Calculated properties

formula & system & method & number of gallium vacancies remaining & number of indium vacancies remaining & number of oxygen vacancies remaining & number of zinc vacancies remaining & residual misplaced atom count (interstitial, shifted or anti-site) & number of replacement atoms (excluding antisites) \\
\hline
InGaZnO4 & recoiling O atom, layered Ga/Zn-ordered structure (b < a < c), 1 Ga + 3 In bonded neighbours, 182-atom box, T = 0 K, kick tilted about 3° from [010], 43° off the nearest bond direction, miss distance 0.2 Å to the O atom 3.3 Å ahead, single 15.7 eV run & r²SCAN molecular dynamics & 0.00 & 0.00 & 1 & 0.00 & 2 & 0.00 \\